Calculated properties

When Al2PdPtZr2 (P-6m2) is calculated with LDA, the density of electronic states g(E) within roughly 0.2 eV on either side of the Fermi level is 0.542 states/eV per atom.

When GaLaLi2O4 (I-42m) (on the lattice of Li2LaAlO4) is calculated with HSEsol (remark: without LO-TO splitting), the highest optical phonon frequency at Γ is 661 cm^-1.

We ran LDA on Ge3Sn6C (R3m) (at 6 GPa) and found that its density of electronic states g(E) within roughly 0.2 eV on either side of the Fermi level is 0.130 states/eV per atom.

When CrVZr2 (R-3m) is calculated with rev-vdW-DF2, the net spin moment is 0.34 μB per atom.

We ran PET-OMat-S+D3(BJ) (machine-learned potential) on Ga2CuLiSe2S2 (C2) (-1.2% biaxial strain in the (010) plane) (remark: without LO-TO splitting) and found that its highest optical phonon frequency at Γ is 449 cm^-1.

When AgAuScY (P4mm) is calculated with SCAN+rVV10 (remark: doubtful: it includes the strain energy of another functional's geometry), the ΔEf is -0.76 eV atom⁻¹.

We ran PBEsol on Pd2Mn (Immm) (remark: not the ground state) and found that its Poisson's ratio (Hill) is 0.366, its longitudinal sound speed in the polycrystalline material is 4.600 km/s, its transverse sound velocity vt of the polycrystalline aggregate is 2.116 km/s and its Debye characteristic temperature from elastic data is 291.7 K.

When Y3AsTe2 (P-3m1) (+1.5% biaxial strain in the (0001) plane) is calculated with LDA (VWN), the density of electronic states g(E) within roughly 0.2 eV on either side of the Fermi level is 0.484 states/eV per atom.

When RhNaRb2I4Br2 (C2/m) is calculated with optB88-vdW, the ΔEf is -1.37 eV atom⁻¹.

We ran HSE06 on ZrSrO2S (P4mm) and found that its calculated minimum direct energy gap is 4.668 eV and its orientationally averaged effective hole mass (harmonic average) is 1.065 mₑ.

We ran vdW-DF-cx on LaSbO4 (Cmmm) (remark: doubtful: it includes the strain energy of another functional's geometry) and found that its ΔEf is -2.13 eV atom⁻¹.

When VNbO5 (Pmn21) is calculated with r2SCAN, the calculated band gap is 2.12 eV.

When RbKSb2S4 (C2) (+1.6% biaxial strain in the (001) plane) is calculated with HSE06, the cell parameter a is 9.123 Å, the b lattice parameter is 9.901 Å, the unit-cell edge length c is 6.901 Å, the ρ is 3.112 g/cc, the mean NN distance is 2.646 Å and the shortest Rb nearest-neighbour distance is 3.326 Å.

When V2GeN (P63/mmc) is calculated with HSE06 (remark: without LO-TO splitting), the highest optical phonon frequency at Γ is 616 cm^-1.

We ran MACE-MPA-0 (machine-learned potential) on Zr3O2S (P63/mmc) and found that its lowest optical phonon frequency at Γ (imaginary shown as negative) is 53.55 cm^-1.

When In2La3 (I4/mmm) is calculated with LDA, the calculated band gap is 0.00 eV.

When Al2LaScSi2 (P-3m1) is calculated with PBEsol, the intrinsic resistivity at 300 K is 27.4 μΩ-cm.

When SrTiIrIn (F-43m) is calculated with LDA, the calculated minimum direct energy gap is 0.741 eV.

We ran WC on Be2PN3 (Cmc21) (remark: doubtful: it includes the strain energy of another functional's geometry) and found that its ΔEf is -1.09 eV atom⁻¹.

We ran mBEEF on Cs2Sr2PBi (P4mm) and found that its mean atomic volume is 45.2 Å³ per atom.

We ran PBEsol on In7PAs6 (R3m) (+2% uniaxial strain along [11-20], other dimensions held) and found that its lowest optical phonon frequency at Γ (imaginary shown as negative) is 24.78 cm^-1.

When Ga2Cu5Au (I4/mmm) is calculated with r2SCAN, the density of electronic states g(E) within roughly 0.2 eV on either side of the Fermi level is 0.289 states/eV per atom.

We ran AM05 on Sn2TiZr5 (I4/mmm) (+4.5% shear strain between [001] and [110]) and found that its density of electronic states g(E) within roughly 0.2 eV on either side of the Fermi level is 1.230 states/eV per atom, its ΔE vs. the undeformed cell is 9.946 meV/atom and its shear stress is 3.375 GPa.

When LaK2RbBr6 (R3) is calculated with PBEsol (remark: doubtful), the orientationally averaged effective hole mass (harmonic average) is 7.877 mₑ.